DFT results

Task: estimate the GAM result for Zn2Pt4HfMg in P4/mmm (on the lattice of MgHfRh4Zn2).
Answer: density of states within about 0.2 eV of the Fermi energy 0.533 states/eV per atom

Q: What does DFT-r2SCAN give for NiCu2SiS4 in I-42m (remark: not the ground state)?
A: The density of states within about 0.2 eV of the Fermi energy is 0.488 states/eV per atom, the spin polarization near the Fermi level is -47.94 % and the largest atomic spin magnetic moment is 1.140 μ_B.